[PBEsol+DMFT] MnFeRhGe in F-43m, No. 216, under biaxial strain of -2.4% in the (111) plane, other dimensions fixed: largest lasting moment of a d shell in the paramagnet = 3.353 μB, largest instantaneous moment of a d shell = 3.548 μB
[PBEsol+DMFT] ZrNb3O6 in R-3, No. 148: largest lasting moment of a d shell in the paramagnet = 0.000 μB, largest instantaneous moment of a d shell = 1.516 μB
[PBEsol+DMFT] TiAl3-type Pd3In in I4/mmm, +3.6% shear strain between [100] and [001]: largest lasting moment of a d shell in the paramagnet = 0.016 μB, largest instantaneous moment of a d shell = 0.683 μB, mass enhancement of the quasiparticles = 1.042
[PBEsol+DMFT] Co2RuSi2 in R3m, No. 160, fixed Co2NiSi2 cell: largest lasting moment of a d shell in the paramagnet = 0.301 μB, largest instantaneous moment of a d shell = 1.415 μB, mass enhancement of the quasiparticles = 1.439
[PBEsol+DMFT] FeMnPtAu5 in Pmm2, No. 25: largest lasting moment of a d shell in the paramagnet = 3.973 μB, largest instantaneous moment of a d shell = 4.059 μB
[PBEsol+DMFT] La2TiNiO6 in R-3, No. 148: largest lasting moment of a d shell in the paramagnet = 1.837 μB, largest instantaneous moment of a d shell = 1.888 μB
[PBEsol+DMFT] Mn5Al2 in R-3m, No. 166: largest lasting moment of a d shell in the paramagnet = 2.022 μB, largest instantaneous moment of a d shell = 2.652 μB
[PBEsol+DMFT] W2MoSe6 in P-6m2, -0.75% biaxial strain in the (0001) plane: largest lasting moment of a d shell in the paramagnet = 0.076 μB, largest instantaneous moment of a d shell = 1.746 μB
[PBEsol+DMFT] MoPO5 in C2/c, No. 15, at 8 GPa: largest lasting moment of a d shell in the paramagnet = 0.762 μB, largest instantaneous moment of a d shell = 1.674 μB, mass enhancement of the quasiparticles = 1.929
[PBEsol+DMFT] V6AgSe8 in R-3, No. 148: largest lasting moment of a d shell in the paramagnet = 0.732 μB, largest instantaneous moment of a d shell = 2.006 μB, mass enhancement of the quasiparticles = 1.770
[PBEsol+DMFT] MnP2Se2 in P-3m1, No. 164: largest lasting moment of a d shell in the paramagnet = 3.009 μB, largest instantaneous moment of a d shell = 3.305 μB
[PBEsol+DMFT] MnRh4Au in P-1, No. 2: largest lasting moment of a d shell in the paramagnet = 3.551 μB, largest instantaneous moment of a d shell = 3.738 μB
[PBEsol+DMFT] SrRuTeO6 in P-31m: largest lasting moment of a d shell in the paramagnet = 0.954 μB, largest instantaneous moment of a d shell = 1.878 μB, mass enhancement of the quasiparticles = 1.756
[PBEsol+DMFT] Ru2CoPt4Cu in P4/mmm, No. 123, biaxially strained by -1.5% in the (001) plane: largest lasting moment of a d shell in the paramagnet = 1.241 μB, largest instantaneous moment of a d shell = 1.796 μB, mass enhancement of the quasiparticles = 1.962
[PBEsol+DMFT] TiPt2Al4 in R-3m: largest lasting moment of a d shell in the paramagnet = 0.604 μB, largest instantaneous moment of a d shell = 1.748 μB, mass enhancement of the quasiparticles = 1.369
[PBEsol+DMFT] NbPt2SSe5 in Cm, No. 8: largest lasting moment of a d shell in the paramagnet = 0.206 μB, largest instantaneous moment of a d shell = 1.695 μB, mass enhancement of the quasiparticles = 1.072
[PBEsol+DMFT] NbCo2Pt in P4/mmm, No. 123, fixed VCo2Pt cell: largest lasting moment of a d shell in the paramagnet = 0.258 μB, largest instantaneous moment of a d shell = 1.715 μB, mass enhancement of the quasiparticles = 1.492
[PBEsol+DMFT] Y2Mn2Ga2Si in C2/m, No. 12: largest lasting moment of a d shell in the paramagnet = 0.742 μB, largest instantaneous moment of a d shell = 2.218 μB, mass enhancement of the quasiparticles = 1.559
[PBEsol+DMFT] Ta3PdAu2 in P4/mmm, No. 123: largest lasting moment of a d shell in the paramagnet = 0.026 μB, largest instantaneous moment of a d shell = 0.842 μB, mass enhancement of the quasiparticles = 1.005
[PBEsol+DMFT] Zr4HfTaMo2C8 in C2/m, No. 12, biaxially strained by -2% in the (001) plane: largest lasting moment of a d shell in the paramagnet = 0.114 μB, largest instantaneous moment of a d shell = 1.735 μB, mass enhancement of the quasiparticles = 1.055
[PBEsol+DMFT] SrRuFeO6 in P-31c, No. 163: largest lasting moment of a d shell in the paramagnet = 2.869 μB, largest instantaneous moment of a d shell = 3.118 μB
[PBEsol+DMFT] Ta2W3Ti2 in R-3m, No. 166: largest lasting moment of a d shell in the paramagnet = 0.179 μB, largest instantaneous moment of a d shell = 1.610 μB, mass enhancement of the quasiparticles = 1.060
[PBEsol+DMFT] MnFe4Pt3Pd4 in Pmmm, No. 47, under +4.5% shear between [100] and [010] (remark: not the ground state): largest lasting moment of a d shell in the paramagnet = 3.873 μB, largest instantaneous moment of a d shell = 3.984 μB
[PBEsol+DMFT] Ti2SbBi in R-3m, No. 166: largest lasting moment of a d shell in the paramagnet = 0.312 μB, largest instantaneous moment of a d shell = 1.703 μB, mass enhancement of the quasiparticles = 1.347
[PBEsol+DMFT] SrNiSO6 in P312, -0.5% biaxial strain in the (0001) plane: largest lasting moment of a d shell in the paramagnet = 0.049 μB, largest instantaneous moment of a d shell = 1.170 μB
[PBEsol+DMFT] Co4FePtNi12 in P-1, -2% uniaxial strain along [100]: largest lasting moment of a d shell in the paramagnet = 2.412 μB, largest instantaneous moment of a d shell = 2.686 μB
[PBEsol+DMFT] FeCo3Al4 in P4/mmm, No. 123: largest lasting moment of a d shell in the paramagnet = 0.485 μB, largest instantaneous moment of a d shell = 1.685 μB, mass enhancement of the quasiparticles = 1.517
[PBEsol+DMFT] mu-Mo6Co7, at 4.5 GPa: largest lasting moment of a d shell in the paramagnet = 0.461 μB, largest instantaneous moment of a d shell = 1.777 μB, mass enhancement of the quasiparticles = 1.378
[PBEsol+DMFT] Hf8Co in I4/mmm, No. 139: largest lasting moment of a d shell in the paramagnet = 0.369 μB, largest instantaneous moment of a d shell = 1.502 μB, mass enhancement of the quasiparticles = 1.079
[PBEsol+DMFT] RuNi3Cu4 in Cmm2, +3.38% shear strain between [010] and [100]: largest lasting moment of a d shell in the paramagnet = 0.437 μB, largest instantaneous moment of a d shell = 1.517 μB, mass enhancement of the quasiparticles = 1.772
[PBEsol+DMFT] Ni5Co2SiGe3 in P3m1, No. 156, under +1.8% shear between [1-100] and [11-20]: largest lasting moment of a d shell in the paramagnet = 0.257 μB, largest instantaneous moment of a d shell = 1.427 μB, mass enhancement of the quasiparticles = 1.404
[PBEsol+DMFT] Hf2CoMg in F-43m, No. 216: largest lasting moment of a d shell in the paramagnet = 0.262 μB, largest instantaneous moment of a d shell = 1.506 μB, mass enhancement of the quasiparticles = 1.186